* ZrSe (P63/mmc, No. 194), treated as non-magnetic: DFT (r2SCAN) volume 20.4 Å³/atom